Calculated properties

compound  symmetry  functional  result
Mg4CdSe5  R3m  DFT-HSE06  calculated VBM–CBM gap 2.65 eV
Ti4ZnIn3  P4/mmm  DFT-r2SCAN  incompressibility 103 GPa